Relaxed structures from a DFT study of Au on Ag's site at the 1/2⟨110⟩ edge dislocation in Ag (Fm-3m)

They can include metastable forms and reference structures, such as a clean host or a free molecule. Learned potentials proposed many of the starting structures, and made any amorphous part.

The defect in the dipole's cell (Ag743Au), relaxed in PBEsol with the first 502 atoms held:
744
Lattice="44.7243 0 0 0.0742 28.0606 2.4825 0 0 9.93" pbc="T T T"
Ag 17.828 1.309 0.727
Ag 14.84 1.382 0.706
Ag 21.371 8.113 0.733
Ag 26.768 0.944 0.816
Ag 29.738 0.881 0.825
Ag 32.713 0.858 0.827
Ag 35.686 0.871 0.828
Ag 38.652 0.923 0.821
Ag 41.619 1.02 0.801
Ag 23.794 1.052 0.793
Ag 20.813 1.187 0.76
Ag 2.205 8.219 0.763
Ag 18.615 8.267 0.823
Ag 4.942 8.344 0.886
Ag 15.89 8.344 0.969
Ag 7.666 8.354 1.034
Ag 10.408 8.318 1.119
Ag 13.159 8.323 1.093
Ag 7.291 3.689 1.427
Ag 10.323 3.689 1.405
Ag 13.361 3.683 1.412
Ag 16.388 3.652 1.448
Ag 22.384 3.413 1.539
Ag 1.283 3.509 1.516
Ag 19.396 3.549 1.497
Ag 4.277 3.631 1.471
Ag 28.517 10.221 1.529
Ag 31.339 10.193 1.513
Ag 34.165 10.188 1.512
Ag 36.99 10.206 1.524
Ag 39.812 10.262 1.542
Ag 28.304 3.215 1.581
Ag 31.247 3.175 1.585
Ag 34.188 3.17 1.587
Ag 37.128 3.201 1.586
Ag 25.353 3.294 1.567
Ag 40.073 3.27 1.574
Ag 43.03 3.377 1.551
Ag 25.702 10.288 1.553
Ag 22.903 10.407 1.585
Ag 42.62 10.367 1.566
Ag 20.121 10.562 1.635
Ag 39.712 17.345 1.584
Ag 25.831 17.373 1.585
Ag 17.342 10.686 1.708
Ag 23.053 17.515 1.652
Ag 20.268 17.665 1.696
Ag 17.464 17.769 1.726
Ag 14.562 10.723 1.789
Ag 8.808 5.973 2.09
Ag 11.844 5.965 2.076
Ag 14.892 5.957 2.115
Ag 32.773 19.72 2.148
Ag 17.975 5.896 2.209
Ag 5.738 5.956 2.161
Ag 30.025 19.703 2.204
Ag 35.52 19.691 2.205
Ag 41.464 5.625 2.344
Ag 23.972 5.651 2.331
Ag 44.409 5.737 2.311
Ag 21.005 5.773 2.288
Ag 2.676 5.865 2.253
Ag 32.761 12.556 2.338
Ag 27.299 19.698 2.344
Ag 38.246 19.675 2.345
Ag 29.819 5.511 2.363
Ag 32.726 5.492 2.366
Ag 35.631 5.503 2.367
Ag 38.542 5.545 2.361
Ag 26.904 5.562 2.354
Ag 27.154 12.611 2.386
Ag 29.958 12.569 2.353
Ag 35.565 12.558 2.35
Ag 38.371 12.588 2.378
Ag 24.356 12.707 2.422
Ag 41.173 12.672 2.41
Ag 21.567 12.853 2.458
Ag 18.78 12.996 2.5
Ag 24.57 19.807 2.48
Ag 40.269 26.726 2.541
Ag 25.29 26.754 2.535
Ag 22.306 26.885 2.501
Ag 19.326 27.015 2.471
Ag 16.354 27.112 2.452
Ag 15.985 13.076 2.55
Ag 21.801 19.961 2.551
Ag 18.983 20.08 2.573
Ag 31.277 26.631 2.572
Ag 34.289 26.625 2.573
Ag 37.287 26.649 2.564
Ag 28.276 26.666 2.561
Ag 19.32 1.252 3.226
Ag 13.339 1.399 3.183
Ag 16.335 1.353 3.197
Ag 31.307 7.837 3.17
Ag 34.17 7.833 3.171
Ag 25.595 7.933 3.179
Ag 28.447 7.867 3.174
Ag 37.033 7.854 3.174
Ag 39.893 7.911 3.177
Ag 22.768 8.042 3.195
Ag 42.737 8.008 3.181
Ag 0.821 8.142 3.21
Ag 28.582 14.949 3.192
Ag 31.373 14.935 3.154
Ag 34.161 14.929 3.153
Ag 36.953 14.933 3.188
Ag 25.787 15.014 3.243
Ag 39.749 14.986 3.238
Ag 28.253 0.907 3.305
Ag 31.225 0.865 3.309
Ag 34.2 0.86 3.31
Ag 37.169 0.891 3.308
Ag 25.282 0.993 3.289
Ag 40.134 0.966 3.295
Ag 22.304 1.118 3.26
Ag 43.105 1.082 3.269
Ag 19.987 8.192 3.252
Ag 3.578 8.291 3.299
Ag 22.998 15.146 3.287
Ag 20.211 15.298 3.324
Ag 17.251 8.322 3.375
Ag 6.304 8.363 3.445
Ag 17.415 15.407 3.36
Ag 20.63 22.358 3.43
Ag 17.692 22.455 3.404
Ag 14.527 8.338 3.522
Ag 23.609 22.231 3.481
Ag 9.034 8.334 3.572
Ag 11.785 8.315 3.603
Ag 26.657 22.117 3.568
Ag 38.895 22.092 3.571
Ag 29.737 22.073 3.653
Ag 32.779 22.068 3.678
Ag 35.819 22.06 3.653
Ag 5.781 3.67 3.93
Ag 8.806 3.692 3.894
Ag 11.843 3.686 3.887
Ag 14.876 3.675 3.91
Ag 32.771 17.316 3.92
Ag 35.542 17.3 3.949
Ag 23.871 3.349 4.037
Ag 41.549 3.32 4.047
Ag 44.516 3.442 4.017
Ag 20.892 3.481 4.002
Ag 2.778 3.575 3.977
Ag 17.894 3.609 3.955
Ag 27.108 10.249 4.022
Ag 29.928 10.204 4.002
Ag 32.752 10.188 3.993
Ag 35.578 10.193 3.999
Ag 38.402 10.228 4.015
Ag 24.3 10.341 4.05
Ag 41.218 10.309 4.035
Ag 27.222 17.332 4.026
Ag 30.001 17.311 3.951
Ag 38.321 17.31 4.025
Ag 26.83 3.249 4.058
Ag 29.776 3.19 4.066
Ag 32.718 3.168 4.068
Ag 35.658 3.181 4.069
Ag 38.599 3.23 4.064
Ag 44.016 10.436 4.065
Ag 21.511 10.482 4.09
Ag 24.442 17.438 4.104
Ag 18.733 10.634 4.151
Ag 15.952 10.715 4.233
Ag 21.663 17.594 4.159
Ag 18.868 17.723 4.195
Ag 22.225 24.591 4.223
Ag 19.252 24.716 4.192
Ag 13.175 10.72 4.3
Ag 31.262 24.349 4.346
Ag 34.299 24.343 4.347
Ag 28.23 24.369 4.316
Ag 37.328 24.352 4.319
Ag 25.218 24.456 4.268
Ag 16.433 5.937 4.64
Ag 7.278 5.972 4.6
Ag 10.327 5.968 4.559
Ag 13.363 5.963 4.571
Ag 31.397 19.716 4.645
Ag 34.149 19.71 4.645
Ag 19.499 5.839 4.736
Ag 4.199 5.92 4.693
Ag 28.363 5.532 4.842
Ag 31.273 5.498 4.847
Ag 34.178 5.494 4.849
Ag 37.086 5.52 4.848
Ag 25.441 5.602 4.827
Ag 40.001 5.581 4.837
Ag 22.495 5.708 4.795
Ag 42.932 5.678 4.812
Ag 1.173 5.801 4.769
Ag 31.359 12.56 4.825
Ag 34.163 12.555 4.823
Ag 36.968 12.568 4.845
Ag 28.661 19.69 4.751
Ag 36.885 19.673 4.752
Ag 28.556 12.584 4.85
Ag 39.773 12.623 4.877
Ag 25.754 12.651 4.886
Ag 22.96 12.776 4.922
Ag 25.937 19.738 4.901
Ag 17.839 27.069 4.942
Ag 20.174 12.93 4.96
Ag 17.383 13.045 5.007
Ag 23.192 19.886 5.006
Ag 20.397 20.026 5.048
Ag 26.782 26.703 5.033
Ag 38.779 26.68 5.037
Ag 23.798 26.817 5.001
Ag 20.815 26.952 4.968
Ag 29.774 26.643 5.051
Ag 32.783 26.625 5.056
Ag 35.791 26.632 5.053
Ag 32.767 14.932 5.63
Ag 35.556 14.927 5.65
Ag 20.813 1.187 5.725
Ag 17.828 1.309 5.692
Ag 14.84 1.382 5.671
Ag 29.877 7.848 5.654
Ag 32.739 7.832 5.652
Ag 35.602 7.84 5.655
Ag 27.019 7.895 5.659
Ag 38.464 7.878 5.658
Ag 24.177 7.982 5.667
Ag 41.318 7.954 5.66
Ag 21.371 8.113 5.698
Ag 44.147 8.07 5.673
Ag 2.206 8.219 5.728
Ag 29.979 14.938 5.652
Ag 38.352 14.95 5.695
Ag 27.184 14.973 5.7
Ag 24.391 15.073 5.749
Ag 26.768 0.944 5.781
Ag 29.738 0.881 5.79
Ag 32.713 0.858 5.792
Ag 35.686 0.87 5.793
Ag 38.651 0.923 5.786
Ag 41.619 1.02 5.766
Ag 23.794 1.052 5.758
Ag 18.615 8.267 5.788
Ag 21.605 15.224 5.789
Ag 18.814 15.36 5.824
Ag 4.942 8.344 5.851
Ag 15.89 8.344 5.934
Ag 22.113 22.297 5.934
Ag 19.157 22.411 5.897
Ag 7.666 8.354 5.999
Ag 25.123 22.168 6.002
Ag 10.408 8.318 6.084
Ag 13.159 8.323 6.058
Ag 28.201 22.086 6.099
Ag 37.353 22.067 6.1
Ag 31.261 22.07 6.155
Ag 34.295 22.064 6.155
Ag 4.277 3.631 6.436
Ag 7.291 3.689 6.392
Ag 10.324 3.689 6.37
Ag 13.361 3.683 6.378
Ag 16.388 3.652 6.413
Ag 31.386 17.315 6.411
Ag 34.156 17.31 6.41
Ag 28.304 3.215 6.546
Ag 25.353 3.294 6.532
Ag 40.073 3.27 6.54
Ag 22.384 3.413 6.504
Ag 43.03 3.377 6.516
Ag 1.283 3.509 6.481
Ag 19.396 3.549 6.462
Ag 28.517 10.221 6.494
Ag 31.34 10.193 6.478
Ag 34.165 10.188 6.477
Ag 36.99 10.206 6.489
Ag 25.702 10.289 6.518
Ag 39.812 10.262 6.507
Ag 42.62 10.367 6.531
Ag 28.612 17.314 6.467
Ag 36.931 17.296 6.466
Ag 39.712 17.345 6.549
Ag 25.831 17.373 6.55
Ag 31.247 3.175 6.55
Ag 34.188 3.17 6.552
Ag 37.128 3.201 6.55
Ag 22.903 10.407 6.55
Ag 20.121 10.562 6.6
Ag 23.053 17.515 6.617
Ag 17.343 10.687 6.673
Ag 20.268 17.665 6.661
Ag 17.464 17.769 6.691
Ag 23.719 24.522 6.727
Ag 20.736 24.657 6.689
Ag 17.773 24.765 6.664
Ag 14.563 10.723 6.754
Ag 32.781 24.347 6.833
Ag 35.816 24.342 6.819
Ag 26.722 24.403 6.775
Ag 29.744 24.354 6.817
Ag 38.835 24.379 6.779
Ag 11.843 5.965 7.041
Ag 5.738 5.956 7.126
Ag 8.807 5.973 7.055
Ag 14.893 5.957 7.08
Ag 32.773 19.72 7.113
Ag 2.676 5.865 7.218
Ag 17.974 5.896 7.174
Ag 30.026 19.703 7.169
Ag 35.52 19.691 7.17
Ag 29.819 5.511 7.328
Ag 32.726 5.492 7.331
Ag 35.631 5.503 7.332
Ag 38.542 5.546 7.326
Ag 26.904 5.562 7.319
Ag 41.464 5.625 7.309
Ag 23.972 5.651 7.296
Ag 44.409 5.737 7.276
Ag 21.005 5.773 7.252
Ag 29.958 12.569 7.318
Ag 32.761 12.556 7.303
Ag 35.565 12.558 7.314
Ag 38.371 12.589 7.343
Ag 27.299 19.698 7.309
Ag 38.246 19.675 7.31
Ag 27.154 12.611 7.351
Ag 24.356 12.707 7.386
Ag 41.173 12.673 7.375
Ag 21.567 12.853 7.423
Ag 24.57 19.807 7.445
Ag 19.326 27.015 7.436
Ag 16.354 27.112 7.416
Ag 18.78 12.996 7.465
Ag 15.985 13.076 7.515
Ag 21.801 19.961 7.516
Ag 18.983 20.08 7.538
Ag 31.277 26.631 7.537
Ag 34.289 26.625 7.538
Ag 37.287 26.649 7.529
Ag 28.276 26.666 7.526
Ag 40.269 26.726 7.506
Ag 25.29 26.754 7.5
Ag 22.306 26.885 7.466
Ag 13.339 1.398 8.148
Ag 31.307 7.837 8.135
Ag 34.17 7.833 8.136
Ag 25.595 7.933 8.144
Ag 28.447 7.867 8.139
Ag 37.033 7.854 8.139
Ag 39.893 7.911 8.141
Ag 42.737 8.008 8.146
Ag 31.374 14.934 8.119
Ag 34.161 14.929 8.118
Ag 22.304 1.118 8.225
Ag 43.105 1.082 8.234
Ag 19.32 1.252 8.191
Ag 16.335 1.353 8.162
Ag 22.768 8.043 8.16
Ag 0.821 8.142 8.175
Ag 19.987 8.192 8.217
Ag 28.582 14.949 8.157
Ag 36.954 14.932 8.153
Ag 25.787 15.014 8.208
Ag 39.749 14.986 8.203
Ag 28.253 0.907 8.27
Ag 31.225 0.865 8.274
Ag 34.2 0.86 8.275
Ag 37.169 0.891 8.273
Ag 25.282 0.993 8.254
Ag 40.134 0.966 8.26
Ag 3.578 8.291 8.264
Ag 17.251 8.322 8.34
Ag 22.998 15.146 8.252
Ag 20.211 15.298 8.289
Ag 17.414 15.407 8.325
Ag 6.304 8.363 8.41
Ag 23.609 22.231 8.445
Ag 20.63 22.358 8.395
Ag 17.692 22.455 8.369
Ag 9.034 8.333 8.537
Ag 14.527 8.338 8.487
Ag 26.657 22.117 8.533
Ag 38.895 22.092 8.536
Ag 11.785 8.315 8.568
Ag 29.736 22.073 8.618
Ag 32.778 22.068 8.644
Ag 35.819 22.06 8.618
Ag 2.778 3.575 8.942
Ag 17.894 3.609 8.92
Ag 5.782 3.67 8.895
Ag 8.805 3.692 8.86
Ag 11.843 3.686 8.852
Ag 14.877 3.675 8.874
Ag 30 17.311 8.915
Ag 32.771 17.316 8.884
Ag 35.542 17.3 8.913
Ag 26.83 3.249 9.023
Ag 29.776 3.19 9.031
Ag 32.718 3.168 9.033
Ag 35.658 3.181 9.034
Ag 38.599 3.23 9.029
Ag 23.871 3.349 9.002
Ag 41.55 3.319 9.012
Ag 44.516 3.442 8.982
Ag 20.893 3.481 8.967
Ag 27.108 10.249 8.987
Ag 29.928 10.204 8.967
Ag 32.752 10.188 8.958
Ag 35.578 10.193 8.964
Ag 38.402 10.228 8.98
Ag 24.3 10.341 9.015
Ag 41.218 10.309 9
Ag 44.016 10.436 9.03
Ag 27.222 17.332 8.99
Ag 38.321 17.309 8.989
Ag 21.51 10.483 9.055
Ag 18.732 10.634 9.116
Ag 24.442 17.438 9.068
Ag 21.663 17.594 9.123
Ag 15.952 10.715 9.198
Ag 18.868 17.723 9.159
Ag 25.218 24.456 9.233
Ag 22.225 24.591 9.188
Ag 19.252 24.716 9.157
Ag 13.175 10.721 9.265
Ag 31.262 24.349 9.311
Ag 34.3 24.343 9.312
Ag 28.231 24.369 9.281
Ag 37.328 24.352 9.284
Ag 10.328 5.968 9.524
Ag 13.363 5.963 9.535
Ag 16.434 5.937 9.606
Ag 7.278 5.973 9.566
Ag 31.397 19.716 9.609
Ag 34.149 19.71 9.609
Ag 1.173 5.801 9.734
Ag 19.5 5.839 9.701
Ag 4.199 5.92 9.658
Ag 28.661 19.69 9.715
Ag 36.885 19.673 9.716
Ag 28.363 5.532 9.807
Ag 31.273 5.498 9.812
Ag 34.178 5.494 9.814
Ag 37.086 5.52 9.813
Ag 25.441 5.602 9.792
Ag 40.001 5.581 9.802
Ag 22.495 5.708 9.76
Ag 42.932 5.678 9.777
Ag 28.556 12.584 9.816
Ag 31.36 12.56 9.79
Ag 34.163 12.555 9.788
Ag 36.968 12.568 9.81
Ag 39.773 12.623 9.842
Ag 25.754 12.651 9.851
Ag 22.961 12.776 9.887
Ag 20.174 12.93 9.925
Ag 25.937 19.739 9.865
Ag 20.815 26.952 9.932
Ag 17.839 27.069 9.906
Ag 17.383 13.045 9.972
Ag 23.192 19.886 9.97
Ag 20.397 20.026 10.012
Ag 29.774 26.643 10.015
Ag 32.783 26.625 10.02
Ag 35.791 26.632 10.017
Ag 26.782 26.703 9.997
Ag 38.779 26.68 10.001
Ag 23.798 26.817 9.965
Ag 29.877 7.848 10.619
Ag 32.739 7.832 10.617
Ag 35.602 7.84 10.62
Ag 27.019 7.895 10.624
Ag 38.464 7.878 10.623
Ag 24.177 7.982 10.632
Ag 41.318 7.954 10.625
Ag 44.147 8.07 10.638
Ag 29.979 14.938 10.616
Ag 32.767 14.932 10.595
Ag 35.557 14.928 10.613
Ag 38.352 14.95 10.66
Ag 27.184 14.973 10.664
Ag 24.391 15.073 10.713
Ag 21.605 15.224 10.753
Ag 18.814 15.36 10.788
Ag 22.113 22.297 10.898
Ag 19.158 22.411 10.861
Ag 25.123 22.168 10.966
Ag 28.2 22.085 11.064
Ag 31.261 22.07 11.119
Ag 34.295 22.064 11.119
Ag 37.354 22.067 11.065
Ag 28.612 17.314 11.432
Ag 31.387 17.315 11.375
Ag 34.156 17.31 11.374
Ag 36.93 17.296 11.43
Ag 17.773 24.765 11.628
Ag 26.722 24.403 11.739
Ag 38.835 24.379 11.743
Ag 23.719 24.522 11.691
Ag 20.736 24.657 11.653
Ag 32.781 24.346 11.797
Ag 35.816 24.342 11.783
Ag 29.744 24.354 11.781
Ag 2.85 1.277 0.74
Ag 5.831 1.37 0.713
Ag 8.823 1.406 0.7
Ag 11.833 1.407 0.698
Ag 44.595 1.148 0.771
Ag 0.684 10.512 1.605
Ag 3.462 10.659 1.667
Ag 6.243 10.733 1.749
Ag 42.49 17.479 1.652
Ag 0.549 17.63 1.696
Ag 3.349 17.744 1.725
Ag 6.172 17.816 1.742
Ag 14.647 17.823 1.748
Ag 9.02 10.729 1.817
Ag 11.79 10.717 1.832
Ag 9.001 17.84 1.759
Ag 11.824 17.844 1.76
Ag 43.964 12.809 2.443
Ag 7.437 27.153 2.444
Ag 10.407 27.174 2.443
Ag 13.383 27.163 2.445
Ag 2.026 12.959 2.481
Ag 4.818 13.067 2.527
Ag 40.977 19.774 2.481
Ag 43.25 26.849 2.509
Ag 1.504 26.98 2.478
Ag 4.472 27.089 2.455
Ag 7.614 13.105 2.576
Ag 10.404 13.103 2.605
Ag 13.192 13.098 2.594
Ag 43.745 19.925 2.554
Ag 1.839 20.051 2.575
Ag 4.687 20.139 2.578
Ag 7.55 20.188 2.58
Ag 10.412 20.202 2.584
Ag 13.275 20.192 2.582
Ag 16.135 20.155 2.579
Ag 1.36 1.215 3.238
Ag 4.34 1.331 3.207
Ag 7.324 1.395 3.187
Ag 10.328 1.41 3.18
Ag 42.54 15.107 3.281
Ag 0.601 15.259 3.318
Ag 3.394 15.384 3.351
Ag 6.198 15.458 3.381
Ag 9.005 15.476 3.41
Ag 11.809 15.476 3.414
Ag 14.612 15.459 3.394
Ag 0.195 22.324 3.433
Ag 3.134 22.43 3.405
Ag 6.052 22.505 3.395
Ag 8.96 22.536 3.387
Ag 11.867 22.54 3.387
Ag 14.775 22.514 3.391
Ag 41.941 22.197 3.484
Ag 2.073 10.59 4.115
Ag 41.102 17.404 4.103
Ag 4.852 10.708 4.189
Ag 43.88 17.557 4.16
Ag 1.948 17.694 4.195
Ag 4.76 17.788 4.214
Ag 7.585 17.834 4.231
Ag 10.411 17.846 4.244
Ag 13.235 17.837 4.238
Ag 16.056 17.801 4.22
Ag 43.328 24.555 4.229
Ag 1.575 24.684 4.196
Ag 4.528 24.784 4.176
Ag 7.473 24.845 4.168
Ag 16.298 24.804 4.174
Ag 10.413 24.866 4.166
Ag 13.353 24.853 4.169
Ag 7.633 10.737 4.27
Ag 10.405 10.721 4.314
Ag 40.337 24.427 4.273
Ag 42.57 12.735 4.909
Ag 0.633 12.886 4.944
Ag 39.609 19.71 4.901
Ag 2.988 27.04 4.948
Ag 5.954 27.126 4.931
Ag 14.869 27.142 4.929
Ag 8.922 27.17 4.926
Ag 11.896 27.174 4.927
Ag 3.421 13.021 4.986
Ag 6.216 13.094 5.034
Ag 42.354 19.85 5.009
Ag 41.759 26.783 5.007
Ag 44.739 26.916 4.975
Ag 9.01 13.106 5.078
Ag 11.798 13.101 5.087
Ag 14.588 13.092 5.057
Ag 0.425 19.993 5.051
Ag 3.263 20.101 5.059
Ag 17.561 20.122 5.059
Ag 6.118 20.168 5.061
Ag 8.978 20.198 5.064
Ag 11.844 20.2 5.066
Ag 14.706 20.178 5.063
Ag 44.595 1.149 5.736
Ag 2.851 1.278 5.705
Ag 5.831 1.37 5.678
Ag 8.823 1.407 5.665
Ag 11.834 1.407 5.663
Ag 41.146 15.038 5.743
Ag 43.932 15.183 5.783
Ag 1.997 15.328 5.817
Ag 4.796 15.427 5.848
Ag 16.014 15.439 5.86
Ag 7.602 15.47 5.879
Ag 10.407 15.478 5.898
Ag 13.21 15.47 5.89
Ag 43.437 22.262 5.938
Ag 1.666 22.381 5.898
Ag 4.593 22.471 5.88
Ag 7.509 22.523 5.871
Ag 10.415 22.542 5.868
Ag 13.32 22.531 5.871
Ag 16.231 22.489 5.879
Ag 40.428 22.137 6.005
Ag 0.684 10.513 6.57
Ag 3.462 10.659 6.632
Ag 42.49 17.479 6.617
Ag 8.944 24.86 6.648
Ag 6.243 10.734 6.713
Ag 0.55 17.63 6.662
Ag 3.353 17.748 6.688
Ag 6.172 17.813 6.702
Ag 8.997 17.843 6.722
Ag 11.823 17.844 6.725
Ag 14.646 17.823 6.713
Ag 41.835 24.488 6.732
Ag 0.092 24.622 6.694
Ag 3.053 24.739 6.666
Ag 6.002 24.816 6.654
Ag 14.825 24.834 6.653
Ag 11.883 24.864 6.65
Ag 9.02 10.73 6.782
Ag 11.79 10.718 6.797
Ag 43.965 12.809 7.408
Ag 2.026 12.96 7.447
Ag 40.977 19.774 7.446
Ag 1.503 26.981 7.443
Ag 4.472 27.089 7.42
Ag 7.437 27.154 7.409
Ag 10.408 27.176 7.409
Ag 13.383 27.163 7.41
Ag 4.818 13.067 7.492
Ag 7.614 13.105 7.542
Ag 43.746 19.925 7.519
Ag 1.839 20.052 7.538
Ag 4.688 20.139 7.541
Ag 7.55 20.187 7.544
Ag 10.412 20.202 7.547
Ag 13.275 20.192 7.548
Ag 16.135 20.155 7.544
Ag 43.249 26.849 7.474
Ag 10.404 13.105 7.57
Ag 13.192 13.098 7.559
Ag 10.327 1.41 8.145
Ag 1.361 1.215 8.203
Ag 4.341 1.331 8.172
Ag 7.325 1.395 8.152
Ag 42.54 15.107 8.246
Ag 0.601 15.259 8.283
Ag 3.396 15.388 8.316
Ag 6.199 15.456 8.347
Ag 8.967 22.54 8.349
Ag 9.003 15.48 8.375
Ag 11.808 15.476 8.379
Ag 14.612 15.459 8.359
Ag 41.941 22.197 8.449
Ag 0.194 22.324 8.399
Ag 3.128 22.433 8.367
Ag 6.053 22.502 8.354
Ag 11.868 22.54 8.353
Ag 14.775 22.514 8.357
Ag 2.073 10.59 9.08
Ag 41.101 17.404 9.068
Ag 43.88 17.557 9.124
Ag 4.529 24.783 9.14
Ag 7.473 24.843 9.131
Ag 16.298 24.804 9.139
Ag 10.414 24.867 9.132
Ag 13.354 24.853 9.134
Ag 4.852 10.708 9.154
Ag 7.633 10.737 9.235
Ag 1.949 17.695 9.159
Ag 4.76 17.787 9.18
Ag 7.584 17.833 9.198
Ag 10.41 17.846 9.208
Ag 13.235 17.837 9.203
Ag 16.056 17.801 9.185
Ag 40.337 24.427 9.238
Ag 43.327 24.555 9.195
Ag 1.574 24.685 9.162
Ag 10.405 10.721 9.279
Ag 42.57 12.735 9.873
Ag 0.633 12.886 9.909
Ag 39.61 19.71 9.866
Ag 44.739 26.916 9.941
Ag 2.989 27.039 9.912
Ag 5.954 27.127 9.895
Ag 14.87 27.142 9.894
Ag 8.921 27.169 9.89
Ag 11.896 27.174 9.892
Ag 3.421 13.022 9.95
Ag 6.216 13.093 10
Ag 9.01 13.106 10.042
Ag 14.588 13.092 10.022
Ag 42.356 19.85 9.974
Ag 0.428 19.993 10.016
Ag 3.259 20.1 10.024
Ag 17.561 20.123 10.024
Au 6.117 20.169 10.025
Ag 8.982 20.198 10.029
Ag 11.841 20.2 10.031
Ag 14.704 20.178 10.029
Ag 41.759 26.784 9.972
Ag 11.798 13.101 10.052
Ag 41.146 15.038 10.708
Ag 43.932 15.183 10.748
Ag 1.996 15.327 10.782
Ag 4.796 15.428 10.814
Ag 16.014 15.439 10.825
Ag 7.602 15.471 10.845
Ag 4.593 22.471 10.844
Ag 7.507 22.523 10.834
Ag 10.414 22.542 10.834
Ag 13.32 22.531 10.837
Ag 16.232 22.489 10.843
Ag 10.407 15.477 10.862
Ag 13.21 15.47 10.854
Ag 43.437 22.262 10.903
Ag 1.668 22.381 10.864
Ag 40.428 22.137 10.97
Ag 3.056 24.736 11.631
Ag 6.002 24.818 11.617
Ag 14.825 24.834 11.618
Ag 8.941 24.856 11.613
Ag 11.883 24.863 11.615
Ag 41.835 24.488 11.697
Ag 0.092 24.622 11.659
